Simulation summary

At the SOGGA level, Cs2 H6 Pd1 (Fm-3m) shows a lowest optical phonon at the zone centre (negative if imaginary) of 57.46 cm⁻¹, a mean electronic relative permittivity of 2.928, a long-wavelength refractive index (mean over directions) of 1.711 and a birefringence (extraordinary less ordinary index) of 0.000.
According to PET-OMat-S (machine-learned potential), Cd12 Gd3 Mg1 (P-6m2) has a lowest optical phonon at the zone centre (negative if imaginary) of 29.75 cm⁻¹.
At the HISS level, Fe1 Hf1 Si1 (P4/nmm) shows a lowest optical phonon at the zone centre (negative if imaginary) of 102.3 cm⁻¹.
According to rVV10, C<sub>12</sub>H<sub>16</sub>Cl<sub>4</sub>N<sub>2</sub>O<sub>6</sub>Pt (P-1) has a lowest optical phonon at the zone centre (negative if imaginary) of 42.59 cm⁻¹.